First-principles data

Co$_2$PtNi$_2$, (10-11)-oriented film, film thickness ~9 Å, plane indexed on the ordered lattice; HSE; magnetic moment per atom: 1.3 μB/atom
Ni2Sn3 in R-3c; MACE-MPA-0 (machine-learned potential); mean atomic volume: 20 A^3/atom